First-principles data

When Sr5V3O13 (P-6, No. 174) is calculated with r²SCAN+rVV10, the ΔHf is -3.09 eV/atom. We ran r²SCAN+rVV10 on Na7HgIn9Se18 (P312, No. 149) and found that its computed energy band gap is 1.00 eV.